an SnS-type monolayer of PbGeSSe (Ge and S above, Pb and Se below), uniform polarization reversal at fixed lattice by r2SCAN+rVV10 (remark: not checked against measurements) → FE switching barrier height 338.92 meV per 4-atom cell